Compound & Case & Theory & Remark & Bader charge on the reacting H atom in the transition state [e] & Bader charge on the reacting Ru atom in the transition state [e] & Bader charge on the reacting C atom in the transition state [e] \\
\hline
amorphous TiO2 with 4.1 OH per nm² & reaction O-H* + Ru(EtCp)2 → O-Ru(EtCp)* + EtCpH (Ru(EtCp)2 = bis(ethylcyclopentadienyl)ruthenium) at a full inhibitor layer of pyridine (bound by pyridine + H* → C5H6N*; 1.4 per nm²), less one molecule per cell,, 1.46 nm² cell & r2SCAN+rVV10 & one patch of a glass that a learned potential made & 0.41 & 0.86 & -0.18 \\